{"compound": "Si(100)-(2×1):Cl with one Cl on each dimer atom", "system": "etch step (*Si)2(*SiCl)SiCl + H(g) → (*Si)2SiHCl + *SiCl• (H• breaking the Si-Si dimer bond), 1.18 nm² cell", "method": "r2SCAN+rVV10", "length of the new Si-H bond in the product [Å]": 1.49}